3C-GaP, cadmium–cadmium complex (Cd_Ga–Cd_Ga), charge -1, spin 1/2, about C2v symmetry, nucleus: Ga with 4 P at 2.30 to 2.37 Å, 2.3 Å from the atom with the most spin, mean of 2 alike; r2SCAN on HSE06 geometries (remark: the isotropic part lacks core polarization; in a test radical the isotropic part was over 25% off the all-electron value); gallium-69 contact hyperfine constant: -35.0 MHz; anisotropic part (A∥ − a_iso)/2 of the ⁶⁹Ga hyperfine interaction: -1.36 MHz
β-Ga2O3, indium–sulfur complex (In_Ga–S_O), charge +1, spin 1/2, on the O site with 3 Ga at a mean 1.91 Å and the Ga site with 6 O at a mean 2.00 Å, about C1 symmetry, nucleus: Ga with 5 O at 1.93 to 2.08 Å and 1 S at 2.34 Å, 2.34 Å from the atom with the most spin; r2SCAN on HSE06 geometries (remark: this charge is never the stable one; the isotropic part lacks core polarization; in a test radical the isotropic part was over 25% off the all-electron value); gallium-69 contact hyperfine constant: -32.3 MHz; anisotropic part (A∥ − a_iso)/2 of the ⁶⁹Ga hyperfine interaction: 0.50 MHz
hexagonal GaN, calcium–manganese complex (Ca_Ga–Mn_Ga), charge -1, spin 2, about Cs symmetry, nucleus: Ga with 4 N at 1.92 to 1.96 Å, 3.21 Å from the atom with the most spin, mean of 2 alike; DD-PBE0 on HSE06 geometries (remark: the isotropic part lacks core polarization); gallium-69 contact hyperfine constant: 15.3 MHz; anisotropic part (A∥ − a_iso)/2 of the ⁶⁹Ga hyperfine interaction: 1.02 MHz
ZB AsGa, zinc–vacancy complex (Zn_Ga–Va_As), charge +1, spin 1/2, about Cs symmetry, nucleus: Ga with 3 As at 2.40 to 2.41 Å, 4.24 Å from the atom with the most spin, mean of 2 alike; DD-PBE0 on HSE06 geometries (remark: this charge is never the stable one; the isotropic part lacks core polarization); gallium-69 contact hyperfine constant: 22.2 MHz; anisotropic part (A∥ − a_iso)/2 of the ⁶⁹Ga hyperfine interaction: 16.0 MHz
monoclinic GaInO4Zn (P2/m), rhenium replacing gallium, Ga and Zn ordered in rows, charge +2, spin 1, about Cs symmetry, nucleus: Ga with 4 O at 1.85 to 1.91 Å, 3.26 Å from the atom with the most spin; DD-PBE0 on HSE06 geometries (remark: the isotropic part lacks core polarization); gallium-69 contact hyperfine constant: 40.4 MHz; anisotropic part (A∥ − a_iso)/2 of the ⁶⁹Ga hyperfine interaction: 1.80 MHz
4H-SiC (P63mc), Ga on Si's site next to Mg on Si's site, 4H polytype, charge -1, spin 1, on the hexagonal site of Si and the quasi-cubic site of Si, about C1 symmetry, nucleus: Ga with 4 C at 1.98 to 1.99 Å, part of the defect, 1.98 Å from the atom with the most spin; PBEsol on HSE06 geometries (remark: the ground state is unsure; the isotropic part lacks core polarization); gallium-69 contact hyperfine constant: -35.2 MHz; anisotropic part (A∥ − a_iso)/2 of the ⁶⁹Ga hyperfine interaction: 1.57 MHz